Calculated properties

Crystal & Space group & System & Functional & Remark & Result \\
\hline
Ni3Sn & Pmmn & with the a axis shorter than b & RPBE + Boltzmann transport & the same calculation in r2SCAN missed its lab check & electron-phonon resistivity at 295 K along [100] 7.84 μΩ cm; ρb(295 K), phonon-limited 10.8 μΩ cm; phonon-limited electrical resistivity along c at 295 K 8.64 μΩ cm; direction-averaged phonon-limited resistivity at 295 K 8.94 μΩ cm \\
an extra Co atom in hydrogenated amorphous silicon carbonitride (SiCN:H) with 39% H & - & charge +1, mean over cells' lowest sites & r²SCAN & the glass is a bond-switching model & net atomic charge of Co from Bader analysis 0.65 e; M_tot 2 Bohr magnetons \\
CH3CF2⁻ formation by electron attachment to gas-phase CH3CF3 with loss of a neutral fluorine atom & - & parent molecule: 1,1,1-trifluoroethane & CCSD(T)//ωB97X-D3(BJ) & not checked against measurements & thermochemical onset at 0 K 4.72 eV \\
amorphous In-Ga oxide (In:Ga = 1:1) & - & O atom (bonded to 2 In and 1 Ga at 1.84 to 2.38 Å), defect-free, quenched sample 3 & r2SCAN with semicore states & such values missed their lab check; a learned potential made the glass & C_Q(¹⁷O) 5.59 MHz \\
melt-quenched amorphous InGaZnO4 (quench rate 270 K/ps) & - & In atom (bonded to 4 O; to 5 O without the defect; 2.55 Å from the defect) at an O vacancy (charge 0; the missing O was bonded to 1 In and 2 Zn; nearest metals Zn at 1.7 Å, Zn at 1.7 Å, In at 2.5 Å, Ga at 3.6 Å and Zn at 3.6 Å) & r²SCAN & not checked against measurements; a learned potential made the glass; with the core hole its sign may differ & initial-state ΔBE(In 1s) vs. the In mean in the defect-free film 0.22 eV; ΔEB(In 1s, initial state) with respect to the same site in the defect-free cell 0.36 eV \\
ordered Hf0.5Zr0.5O2 & No. 7 & defect pair of a vacancy on the zirconium sublattice and an interstitial hydrogen atom, polar orthorhombic phase, Hf and Zr in alternate (001) planes, charge -1, C1 symmetry, local vibrational mode: the 2nd highest of 3, a bend or wag of H across its bond to O & r²SCAN & - & KE(defect H)/KE(mode) 0.92; mode kinetic energy fraction on O at 0.98 Å from the defect's H 0.07 \\
phosphorus solute at the Σ7 CSL symmetric tilt boundary (321)[-111] in fcc rhodium & - & solute at the most compressed Rh site of the GB, 1 atom per 0.81 nm² & r²SCAN & this method missed its lab check & solute binding energy relative to a substitutional site in bulk Rh, negative if bound -0.18 eV \\
α-AlF3 (01-12) surface with one additional AlF3 unit on it & - & ligand transfer F* + AlCl2(CH3) → Cl* + AlFCl(CH3), which hands Cl to the added Al atom (originally bonded to 5 F), lateral cell area of 1.92 nm² & HSE06-D3(BJ)//r2SCAN+rVV10 & r2SCAN+rVV10 missed its lab check on barriers; a higher saddle may lie on the way; a lower path may exist; the barrier may be largely the molecule's release from another site & Ea from the adsorbed state 3.00 eV; saddle-point energy relative to the separated reactants 0.34 eV; reverse barrier from the adsorbed products 1.83 eV; max_(i<j) (Ej − Ei) along the reaction path, including desorption 3.00 eV \\
amorphous SiO2 with 4.1 OH per nm² & - & reaction O-H* + MoCl5 → O-MoCl4* + HCl at a full inhibitor layer of methanesulfonic acid (bound by MeSO3H + OH* → CH3SO3* + H2O; 3.4 per nm²), less one molecule per cell,, 1.45 nm² cell, gas at 10 Pa & transition-state theory on r2SCAN+rVV10 & not checked against measurements; an unconfirmed saddle; one patch of a glass that a learned potential made; the slab has a lower form; with estimated vibrations & log10 of the first-order pre-exponential factor for reaction of the adsorbed species in s⁻¹ at 400 °C 13.2; log10 of the rate constant from the adsorbed state in s⁻¹ at 400 °C -0.5 \\
amorphous In2O3 & - & O atom (neighbours In at 2.04 Å (which has 4 O), In at 2.08 Å (6 O), In at 2.15 Å (5 O); 2.31 Å from the defect) at an O vacancy (charge 0; the missing O was bonded to 4 In; nearest metals In at 1.8 Å, In at 2.0 Å, In at 2.6 Å, In at 3.0 Å and In at 3.7 Å), broadened by 1 eV, energy scale aligned to the experimental peak of ZnO & LAK with a full core hole on r2SCAN geometries & not checked against measurements; a learned potential made the glass; it may ionize in a larger cell & cross section at the 1st of 4 maxima in the O K-edge NEXAFS spectrum 0.81 Mb; peak absorption cross section at the oxygen K edge (2nd peak out of 4) 0.75 Mb; σ_abs at the 3rd of 4 O K-edge peaks 0.72 Mb; σ_peak (O K-edge, peak 4 of 4) 0.59 Mb \\
Si(100)-(2×1), with one H on each dimer atom & - & reaction Si-H* + Si2Cl6 → Si-Si(SiCl3)Cl2* + HCl, 1.18 nm² cell & HSE06-D3(BJ)//r2SCAN+rVV10 & not checked against measurements & adsorbed-product state energy with respect to the isolated reactants 0.01 eV; ΔE, separated reactants → separated products 0.03 eV; desorption energy of the gaseous by-product 0.01 eV \\
fully oxygen-covered TiN(111), with the O adatoms extending the N sublattice and a third of them carrying H & - & surface O atom (bonded to 3 Ti; 0.1 Å below the adsorbate-free surface's top heavy atom) beside reacted NH2 (turned into NH3 (with H from the slab, with no bond to the surface)), adsorbed at an areal density of 1.08/nm² & RPBE ΔSCF on r2SCAN+rVV10 geometries & its lab check passed, but had no case like this; an idealized termination; other products may be lower & BE(O 1s) relative to the Fermi edge with single-line experimental calibration 529.97 eV \\
NH2Cl → NHCl + H (gas phase) & - & - & ωB97M-V//ωB97X-D3(BJ) & not checked against measurements & bond cleavage energy at 0 K 3.88 eV \\
gas-phase dissociative ionization e⁻ + Ga(NEtMe)2 → Ga(NEtMe) + NEtMe⁺ (rearranged) + 2 e⁻ & - & - & ωB97M-V//ωB97X-D3(BJ) & not checked against measurements & thermochemical onset at 0 K 6.13 eV \\
isolated neutral Kr–La atom pair & - & lowest unrestricted SCF solution located & scalar-relativistic r2SCAN & - & number of excess majority-spin electrons at a distance of 0.8 Å 1; number of excess majority-spin electrons at a distance of 0.9 Å 1; number of excess majority-spin electrons at a distance of 1 Å 1; number of excess majority-spin electrons at a distance of 1.1 Å 1; number of excess majority-spin electrons at a distance of 1.2 Å 3; number of excess majority-spin electrons at a distance of 1.3 Å 1 \\
Ni2Ga & P63/mmc & r2SCAN structure & r2SCAN with spin–orbit coupling + Boltzmann transport with a constant mean free path & the same calculation in r2SCAN missed its lab check; the lattice has imaginary phonons at 295 K in one or more functionals; a component's sign depends on the scattering that is assumed; so anisotropic that a polycrystal's value can lie far from the mean & ordinary RH (B ∥ a, B → 0, 295 K) 0.052 ×10⁻¹⁰ m³/C; low-field ordinary Hall coefficient RH at 295 K for B ∥ c 0.856 ×10⁻¹⁰ m³/C; ordinary Hall coefficient R0 in the weak-field limit at 295 K, averaged over directions (negative for electron-like carriers) 0.320 ×10⁻¹⁰ m³/C \\
reaction NbH3(Cp)* → NbH2(Cp)* + H* on Si-terminated NbSi2(10-12) & - & - & rev-vdW-DF2 & this method missed its lab check; the surface itself rearranges & forward activation barrier from the adsorbed reactant 0.31 eV \\
amorphous In-Ga-Zn oxide (In:Ga:Zn = 4:1:1) & - & O atom (of a hydroxyl; neighbours Ga at 1.96 Å (which has 4 O), In at 2.28 Å (5 O), In at 2.35 Å (5 O); H at 0.972 Å; 0.97 Å from the defect) at interstitial H (charge +1; as a hydroxyl; nearest metals Ga at 2.4 Å, In at 2.7 Å, In at 2.7 Å, Ga at 2.9 Å and Ga at 3.1 Å) & r2SCAN with a full core hole & such values missed their lab check; a learned potential made the glass & chemical shift of the O K absorption edge onset vs. the same atom with the defect absent 2.14 eV; change in oxygen K-edge X-ray absorption centroid energy from that of the same atom without the defect 0.83 eV \\
amorphous HfO2 with 6.7 OH per 100 Å² of surface & - & HfCl4 adsorbed on a full inhibitor layer of HCOOH (bound by HCOOH + OH* → CHO2* + H2O; 6.7 per nm²), less one molecule per cell,, lateral cell area: 1.19 nm² & r2SCAN+rVV10 & not checked against measurements; one patch of a glass that a learned potential made & molecular adsorption energy (negative if bound) -1.33 eV \\
aqueous cleavage of the Si-N bond of Si(OPO(OH)2)(OH)2-NHSiH3 (a cluster model of nitride in phosphoric acid) by OH⁻ & - & 3 added explicit waters, c(etchant) = 1 mol/L, along the associative path & LC-ωPBE-D3(BJ)/SMD//B3LYP-D4 & this method missed its lab check & reactant-complex free energy at 25 °C, referenced to the free reactants -86.8 kJ/mol; Gibbs energy of activation for TS1 measured from the separated reactants (Si-O formation and H transfer, 25 °C) -32.7 kJ/mol; Gibbs free energy of the intermediate (adduct) relative to the separated reactants at 25 °C -89.3 kJ/mol; G(TS2) − G(separated reactants) for the Si–N bond-breaking step at 25 °C -68.2 kJ/mol; Gibbs free energy of the product complex relative to the separated reactants at 25 °C -111.3 kJ/mol \\
gaseous La(NH2) & - & name: amidolanthanum & B2GP-PLYP-D3(BJ)//ωB97X-D3(BJ) & - & singlet–triplet electronic energy gap (ET − ES) 0.32 eV \\
SeF3⁻ formation by electron attachment to gas-phase SeF4 with loss of a neutral fluorine atom & - & - & B2GP-PLYP-D3(BJ)//ωB97X-D3(BJ) & not checked against measurements & thermochemical onset at 0 K 0.62 eV \\
ruthenium metal (Ru) & No. 194 & shear displacement of 1/3[2-1-10] across the (0001) slip plane & PBEsol on r2SCAN geometries & not checked against measurements & unstable stacking energy, atoms relaxed laterally as well as along the fault normal 1033 mJ/m² \\
4H hexagonal CdZrO3 & - & stress-free, space group P1 & HSE06 on r2SCAN+rVV10 geometries & not checked against measurements; the 4H hexagonal cell's phonons weren't tested & theoretical VBM–CBM gap 3.90 eV \\
Ru(PF3)2 + H⁺ + 2e⁻ channel in the electron ionization of gas-phase RuH(PF3)2 & - & - & PBE0-D3(BJ)//ωB97X-D3(BJ) & not checked against measurements; a ground state's spin is unsure & thermochemical onset at 0 K 16.35 eV \\
adsorbed COS on bare Mo(110) & - & coverage 0.89 per nm², reacted: split into CO (on Mo) and S (on Mo), 1 S-C bond opened & r2SCAN+rVV10 & this method missed its lab check; other products may be lower & reactive chemisorption energy, gas-phase reference (negative = exothermic) -4.90 eV \\
P21/c HfO2 with 6.25% of the cations replaced by Y, charge-balanced by O vacancies at 1.56% site concentration & - & in-plane cell vectors of the polar phase's (001) plane scaled by +2% biaxial strain, own orientation of lowest energy, one special quasi-random Hf30Y2O63 cell & GGA-PBEsol & not checked against measurements & mean static k value at fixed strain 18.0; static relative permittivity perpendicular to the film, strain fixed, long and twofold axes in-plane 20.4; average ion-clamped dielectric constant ε∞ 4.87; minimum principal value of the static relative permittivity tensor at fixed strain 15.3; middle eigenvalue of the static dielectric tensor at fixed strain 18.3; largest principal static dielectric constant at fixed strain 20.5 \\
amorphous Ta2O5 with 4.7 OH per 100 Å² of surface & - & reaction O-H* + SiMe3(NMe2) → O-SiMe3* + HNMe2 (SiMe3(NMe2) = (dimethylamino)trimethylsilane), 10 Pa gas pressure, 1.27 nm² cell & transition-state theory on r2SCAN+rVV10 & not checked against measurements; one patch of a glass that a learned potential made; the slab has a lower form; with estimated vibrations & Ea,des of the gaseous product at 250 °C (Arrhenius) 0.33 eV; log10 A (s⁻¹) for desorption of the gaseous product at 250 °C 15.1; log10 of the desorption rate constant of the gaseous product in s⁻¹ at 250 °C 12.0 \\
amorphous Si3N4 film surface with NH2 and NH site densities of 4.3 and 4.3 nm⁻², respectively & - & reaction N-H* + WCl5 → N-WCl4* + HCl, lateral cell area: 1.16 nm² & r2SCAN+rVV10 & this method missed its lab check on barriers; its edge-sharing tetrahedra may be unusually reactive; one patch of a glass that a learned potential made; other bonds change too; the slab has a lower form & ΔE‡ relative to the separated reactants -1.44 eV \\
HfI3 + SiH3I abstraction channel of the gas-phase HfI4 + SiH3 reaction & - & - & transition-state theory with Eckart tunneling on ωB97M-V//ωB97X-D3(BJ) & not checked against measurements; a lower saddle may exist; strong spin-orbit coupling is left out & log10 k at 100 °C (high-pressure limit, k in cm³ molecule⁻¹ s⁻¹) -19.2; log10 k at 200 °C (high-pressure limit, k in cm³ molecule⁻¹ s⁻¹) -18.1; log10 k at 300 °C (high-pressure limit, k in cm³ molecule⁻¹ s⁻¹) -17.3; log10 k at 400 °C (high-pressure limit, k in cm³ molecule⁻¹ s⁻¹) -16.8 \\
gaseous MoClBr4⁻ & - & triplet, anion of: tetrabromochloromolybdenum & ωB97M-V//ωB97X-D3(BJ) & the singlet is spin-contaminated, so the true gap is probably about twice this & ΔE_elec(singlet − triplet) 0.36 eV \\
bare Cu(111) vs. AlN(0001), surface Al atoms ¾ NH2-capped and ¼ NH3-capped & - & initial uptake of HfCl4 after the inhibitor butylphosphonic acid (100 Pa; a layer with a one-molecule gap in each cell wherever it stays), gas-phase precursor at a pressure of 10 Pa & transition-state theory on optB88-vdW//r2SCAN+rVV10 (no better than guessing on published processes) & r2SCAN+rVV10 missed its lab check on sticking probabilities; first steps on ideal surfaces, not a film's selectivity; this approach missed its lab check on selectivity; uptake on Cu(111) is rough & base-10 logarithm of the uptake rate on Cu(111) relative to AlN at 150 °C -10.3; base-10 logarithm of the uptake rate on Cu(111) relative to AlN at 250 °C -8.9; base-10 logarithm of the uptake rate on Cu(111) relative to AlN at 350 °C -7.5 \\